Calculated properties

At the PBE level, YPt (space group Pm-3m) shows a ΔHf of -1.19 eV atom⁻¹. In experiments on YPt (phase not stated), the formation enthalpy is -208 kJ/mol, or -1.078 eV/atom (298 K, high temperature calorimetry).
According to VASP (mBJ), a 0.5-µm-thick AlGaAs2 layer doped at 2 × 10¹⁵ cm⁻³ has an electrical breakdown voltage of 22.9 V, an impact-ionization threshold energy of electrons Eth,e of 3.13 eV and an electron drift velocity at breakdown of 0.523 10⁷ cm/s.
According to r2SCAN+rVV10, Ni6InTe2 (space group I4mm) has a total magnetic moment per atom of 0.00 Bohr magnetons per atom.
At the r2SCAN+rVV10 level, Ba2Sb (space group P63/mmc) shows a total magnetic moment per atom of 0.00 Bohr magnetons per atom.
At the VASP (PBE) level, Sb impurity in strained Si(001) under H (ε = +3.5%, Δμ_H = −0.47 eV) shows a γ of 0.724 J/m2, a critical Δμ for surface clearing of -0.959 eV, a mean surface stress of 0.273 N/m, a phase-boundary distance of 0.30 eV and a segregation energy (E_segr) of -1.11 eV.
At the r2SCAN level, the (102) surface of TiPtH (space group P4/nmm) (remark: perhaps lowered by a distortion) shows a γ_surf of 1.54 J/m2.
At the r2SCAN level, LiSmS2 (space group R-3m) (remark: 4f moments left out) shows a total magnetic moment per atom of 0.00 Bohr magnetons per atom.
According to r2SCAN+rVV10, the (001) surface of InAsO4 (space group I41/a) has an E_vac − E_VBM of 8.28 eV.